DFT results

low-density amorphous InGaZnO4 (5.24 g/cm³), O atom (bonded to 1 In and 3 Zn; 3.49 Å from the defect) at an O vacancy holding one H (charge -1; as H on metal; the missing O was bonded to 2 In and 2 Zn; nearest metals In at 1.5 Å, In at 2.1 Å, Zn at 2.5 Å, Zn at 2.6 Å and Ga at 3.9 Å) | LAK on r2SCAN geometries (remark: such values missed their lab check; a learned potential made the glass; metals trap two of the electrons, and in HSE06 such forms are almost never as stable as charge +1) | C_Q(¹⁷O): 2.77 MHz